Calculated properties

## monoclinic Ge₃Si₃N₈ [Cc]
GW (G0W0@PBEsol) results
theoretical band gap Eg: 5.0 eV